At the HSE06 level, a Sr-for-Hf substitution adjacent to a Cu interstitial defect in m-hafnia (charge +2, spin 1/2, about C1 symmetry, nucleus: Hf with 7 O at 2.01 to 2.33 Å, 2.08 Å from the atom with the most spin) (remark: the isotropic part lacks core polarization) shows a smallest-magnitude principal value of the ¹⁷⁷Hf hyperfine tensor of -25.4 MHz, a hafnium-177 hyperfine interaction tensor eigenvalue with the middle absolute value of -27.0 MHz and a ¹⁷⁷Hf HFC principal value A_ii (greatest in magnitude) of -28.6 MHz.